First-principles data

At the PBEsol level, Ge₃CSi₆ [Cm, monoclinic] shows an atomic volume of 19 Å³ per atom.
According to PET-OMat-S (machine-learned potential), Ni₆ScC₂TeS [Pm, monoclinic] has a Hill shear modulus of 22.91 GPa, an isotropic Young's modulus in the Voigt–Reuss–Hill (VRH) scheme of 61.62 GPa and a highest zone-center phonon frequency of the computed cell of 724.4 cm⁻¹.
At the WC level, In [I4̄3d, cubic] shows an electronic density of states near the Fermi level (within about 0.2 eV) of 0.523 states/eV per atom.
According to rVV10, TiZrHfN₃ [Imm2, orthorhombic] has an electronic density of states near the Fermi level (within about 0.2 eV) of 0.383 states/eV per atom.
According to r2SCAN, a Hf dopant on a Ge site (Hf_Ge) (site 2 of 2) in ZrGe₃O₈ [Immm, orthorhombic] (1 out of 6) has a cell parameter a of 6.078 Å, a lattice parameter b of 6.436 Å, a c of 6.543 Å, an average distance from the impurity site to the 6 nearest atoms of 2.047 Å and an atomic volume change ΔΩ/Ω_0 of 3.649 %.
According to PBEsol, the (0 1 0) facet of BAlN₂ [Pmn2₁, orthorhombic] (10.1 Å thick film) (remark: doubtful: the gap is so narrow that the bands may be crossed or inverted) has a calculated minimum direct energy gap of 0.260 eV.
At the r2SCAN+SOC level, the (1 0 0) facet of Rh₂ThSi₂ [I4/mmm, tetragonal] (6.1 Å thick film) (remark: doubtful: it includes the strain energy of another functional's geometry) shows a surface energy per unit area of 2.0 J/m².
At the PBE level, the (1 1 0) facet of anatase-type ZrO₂ (7.1 Å thick film) shows a conduction band minimum below the vacuum level of 2.6 eV. Experimentally, ZrO2 (phase not stated) has an electron affinity of 2.4 eV.